{"formula": "Lu3Ru2Ge3", "sg": "Cmcm", "case": "r2SCAN structure, axes a < b < c", "xc": "HSE06 + Boltzmann transport with a constant relaxation time", "remark": "the same calculation in r2SCAN missed its lab check on Hall coefficients for a constant mean free path; so anisotropic that a polycrystal's value can lie far from the mean", "weak-field ordinary Hall coefficient at 295 K with the magnetic field along the a axis [×10⁻¹⁰ m³/C]": 7.90, "low-field Hall coefficient R0 for H ∥ b at T = 295 K [×10⁻¹⁰ m³/C]": 10.1, "low-field ordinary Hall coeff. (295 K, B ∥ c, n-type negative) [×10⁻¹⁰ m³/C]": 8.97, "directionally averaged low-field Hall coefficient R0 at T = 295 K [×10⁻¹⁰ m³/C]": 9.00}
{"formula": "N(Si)2(Ga) dangling-bond defect near the interfaces of Si₃N₄ with the polar faces of GaN", "case": "1.1 Å into the amorphous Si3N4 from interface 1, the Ga face, (0001), of GaN against Si3N4, total charge 0, reaction: N-H + H′2 → N-H′ + HH′", "xc": "DFT (r2SCAN)", "remark": "one path at one site in one model; not checked against measurements", "Ea,fwd [eV]": 2.96, "backward barrier [eV]": 2.96, "energy change of the reaction (products minus reactants) [eV]": 0.00}
{"formula": "β-Si3N4", "sg": "P63/m", "case": "interstitial Fe, net spin 3 μB at charge +1 and 2 μB at charge 0", "xc": "DFT (r2SCAN)", "remark": "such barriers missed their lab check, and real ones can be far lower", "classical barrier to electron trapping by the defect in charge state +1, from configuration-coordinate curves [eV]": 0.46, "Marcus barrier height for electron trapping at the defect with charge +1 [eV]": 0.37}
{"formula": "gas-phase reaction SbBr2 → SbBr + Br", "xc": "a collision-limit estimate on ωB97M(2)//PBE0-D3(BJ)", "remark": "not checked against measurements", "upper bound on log10(k∞/s⁻¹) at 200 °C": -13.4, "upper bound on log10(k∞/s⁻¹) at 300 °C": -8.3, "upper bound on log10(k∞/s⁻¹) at 400 °C": -4.8}
{"formula": "a-In–Ga–Zn–O with cation ratio In:Ga:Zn = 1:1:2", "case": "O atom (bonded to 1 In and 3 Zn; 3.15 Å from the defect) at an O vacancy holding one H (charge +1; as H on metal; the missing O was bonded to 1 In, 1 Ga and 2 Zn; nearest metals Zn at 2.0 Å, Zn at 2.0 Å, In at 2.2 Å, Ga at 2.5 Å and Zn at 3.4 Å)", "xc": "DFT (r2SCAN)", "remark": "such values missed their lab check; a learned potential made the glass", "¹⁷O C_Q [MHz]": 4.06, "EFG asymmetry parameter η": 0.19}
{"formula": "gas-phase reaction SnH2Me2 → SnHMe2 + H", "xc": "ωB97M(2)//PBE0-D3(BJ)", "enthalpy of bond dissociation at 298 K [kJ/mol]": 321.8}
{"formula": "appearance of Cl⁺ from gaseous IrOCl₄ under electron impact (co-products: IrOCl₃ + 2 e⁻)", "xc": "B2GP-PLYP-D3(BJ)//ωB97X-D3(BJ)", "remark": "not checked against measurements", "minimum energy thermochemically required for the reaction at 0 K [eV]": 14.17}
{"formula": "WO₂Cl₂(a) + Si(a) → WO₂Cl(a) + SiCl(a) on tetragonal WSi₂(112) (Si-terminated)", "xc": "harmonic transition-state theory on rev-vdW-DF2", "remark": "this method missed its lab check on barriers; the surface itself rearranges", "lg(kf/s⁻¹) at 200 °C, site-normalised, unit coverages": 4.9, "lg(kf/s⁻¹) at 300 °C, site-normalised, unit coverages": 6.3, "lg(kf/s⁻¹) at 400 °C, site-normalised, unit coverages": 7.3, "log10 kb (s⁻¹ per site, unit coverages) at 300 °C": 4.0}
{"formula": "gas-phase reaction W(C6H6)2 → W(C6H6) + C6H6", "xc": "optB88-vdW//PBE0-D3(BJ)", "remark": "not checked against measurements; a ground state's spin is unsure", "ΔH_rxn at 298 K [kJ/mol]": 378.8}
{"formula": "hexagonal gallium nitride", "case": "vacancy–B complex (V_Ga–B_Ga), charge -3, C1 symmetry, local vibrational mode: the 2nd highest of 6 found about its light atoms, in a phonon gap", "xc": "RPBE at r2SCAN's lattice", "remark": "its lab check passed, but had no case like this; the defect has a further local mode, which wasn't calculated; further local modes may be missing", "harmonic wavenumber ν̃ [cm^-1]": 489}
{"formula": "anatase titanium dioxide", "sg": "I4₁/amd, No. 141", "case": "substitutional Cu on the Ti site (Cu_Ti), charge 0, spin 3/2, about C2v symmetry, nucleus: O with 3 Ti at 1.92 to 2.00 Å, 3.83 Å from the atom with the most spin, mean of 4 alike", "xc": "r2SCAN on HSE06 geometries", "remark": "a lower, rearranged state exists; in a test radical the isotropic part was over 25% off the all-electron value", "isotropic ¹⁷O HFCC [MHz]": -3.43, "anisotropic ¹⁷O hyperfine coupling constant b (A∥ = a + 2b) [MHz]": -2.70}
{"formula": "HCl-induced splitting of Si(OSiH₃)F₂-OSiH₃ (SiO₂ model cluster) at its Si–O bond under aqueous conditions", "case": "3 extra explicit H2O, [preassociated etchant] = 1 M, associative mechanism", "xc": "DLPNO-CCSD(T)/CBS//B3LYP-D4 plus ωB97M-V/SMD solvation", "remark": "this method missed its lab check", "Δ‡G at 25 °C (greatest increase from the reactants or any preceding local minimum) [kJ/mol]": 102.5, "common logarithm of the transition-state theory (TST) rate per bond per second with 1 molar pre-associated etchant at 25 °C": -5.2}
{"formula": "Ru(EtCp)2 adsorbed on diamond(100)-(2×1), with one H on each dimer atom", "case": "molecular adsorbate, areal density 0.99 nm⁻²", "xc": "rev-vdW-DF2//r2SCAN+rVV10", "remark": "not checked against measurements", "adsorption energy, defined as E(adsorbate/surface) − E(surface) − E(free adsorbate) [eV]": -0.67}
{"formula": "amorphous Si₂N₂O substrate exposing 1.7 NH₂, 3.4 OH and 3.4 NH sites per square nanometer", "case": "SiCl4 adsorbed, surface cell area 1.18 nm²", "xc": "r2SCAN+rVV10", "remark": "one patch of a glass that a learned potential made; the slab has a lower form", "supercell dipole moment change due to adsorption, positive when the positive end points to the vacuum [e Å]": 0.02, "zero-point vibrational energy correction to E_ads [eV]": 0.01, "molar entropy of adsorption (harmonic) at 250 °C and 1 bar [J/(mol K)]": -146}
{"formula": "Ir(acac)3 + O → Ir(CH₃C(O)CC(CH₃)O)(acac)2 + OH (reactants and products adsorbed on Ir(211))", "case": "acac: acetylacetonate", "xc": "optB88-vdW//rev-vdW-DF2", "remark": "this method puts whole depositions too far uphill", "surface reaction energy ΔE, each adsorbate in its own cell [eV]": -1.21}
{"formula": "α-quartz SiO2", "sg": "P3221", "case": "interstitial Na, in its lowest form at each charge", "xc": "hybrid DFT (HSE06)", "remark": "not checked against measurements", "lowest principal value of the force dipole tensor at defect charge q = +1, Fermi level at the top of the valence band (positive when it dilates the crystal) [eV]": 0.0, "intermediate principal value of the force dipole tensor (elastic dipole, positive for dilation of the crystal) in the +1 charge state, EF at the valence band top [eV]": 1.0, "most positive principal value of the elastic dipole tensor for charge state +1, Fermi level pinned at the VBM (positive for an expansive defect) [eV]": 6.6}
{"formula": "bare Si(100) p(2×2) surface with tilted dimers", "case": "Si atom (in Cl3Si; bonded to 3 Cl, and to Si of the surface) of reacted SiCl4 (split into Cl3Si (on Si) and Cl (on Si)), surface coverage 0.85 nm⁻²", "xc": "r2SCAN+rVV10", "remark": "other products may be lower", "smallest bond length d(Si–Cl) [angstrom]": 2.04, "Si-Cl bond length (max) [angstrom]": 2.06, "bond length from adsorbate Si to surface Si [angstrom]": 2.32, "z coordinate relative to the highest non-hydrogen atom of the slab without adsorbate [angstrom]": 1.8}
{"formula": "the gas-phase dissociative ionization e⁻ + RhCl → Rh⁺ + Cl + 2 e⁻", "xc": "r2SCAN-D4//ωB97X-D3(BJ)", "remark": "not checked against measurements; an atom's spin-orbit lowering may be too small", "minimum energy thermochemically required for the reaction at 0 K [eV]": 11.28}
{"formula": "L12 ScRh₃", "case": "r2SCAN-relaxed structure", "xc": "LAK", "ρ₀λ product (constant mean free path approximation) [×10⁻¹⁶ Ω m²]": 7.69}
{"formula": "gas-phase ion-pair dissociation e⁻ + Mo(SiH₃)F₅ → Mo(SiH₃)F₄⁺ (rearranged) + F⁻ + e⁻", "xc": "r2SCAN-D4//ωB97X-D3(BJ)", "remark": "not checked against measurements", "minimum energy thermochemically required for the reaction at 0 K [eV]": 8.30}
{"formula": "Cl atom elimination from ReOCl₃ upon gas-phase electron capture to leave the ReOCl₂⁻ anion", "xc": "B2GP-PLYP-D3(BJ)//ωB97X-D3(BJ)", "remark": "not checked against measurements", "minimum energy thermochemically required for the reaction at 0 K [eV]": 1.20}
{"formula": "interstitial Li in densified vitreous SiO₂", "case": "0 charge state, average over supercells", "xc": "DD-PBE0 on r2SCAN geometries", "remark": "not checked against measurements; the glass is a bond-switching model; charge or spin leaves the guest in some cells", "barrier to diffuse 10 Å from its lowest-energy site [eV]": 1.02}
{"formula": "(101̄4)-oriented CoCl₂ surface", "case": "ligand transfer Cl* + Zn(C2H5)2 → C2H5* + ZnCl(C2H5), which hands C2H5 to a top Co atom (originally bonded to 5 Cl), 1.49 nm² supercell", "xc": "transition-state theory on r2SCAN+rVV10", "remark": "this method missed its lab check on barriers; a lower path may exist; a spin crossing wasn't calculated; the products lie above the transition state", "log10 k_ads→TS (s⁻¹) at 150 °C, adsorbed state as reactant": 3.2, "log10 k_ads→TS (s⁻¹) at 250 °C, adsorbed state as reactant": 5.1, "log10 k_ads→TS (s⁻¹) at 350 °C, adsorbed state as reactant": 6.3}
{"formula": "bare (100) face of TiN", "case": "reaction [C6H6N]* + TiCl4 → Cl* + [C6H6N]TiCl3 at a full inhibitor layer of aniline (bound by aniline → C6H6N* + ½ H2; 4.5 per nm²), surface cell area 1.78 nm²", "xc": "r2SCAN+rVV10", "remark": "not checked against measurements; from a constrained structure, not a true saddle; the true top may be higher", "ΔE‡ relative to the separated reactants [eV]": 1.87}